[DD-PBE0 on HSE06 geometries] wurtzite GaN (space group P63mc), Mn on Ga's site next to interstitial H, charge +1, spin 2, about Cs symmetry, nucleus: Ga with 4 N at 1.94 to 2.02 Å, 4.45 Å from the atom with the most spin: quadrupole coupling eQVzz/h of ⁶⁹Ga = 18.4 MHz, net spin on the atom (in its Voronoi cell) = 0.015 electrons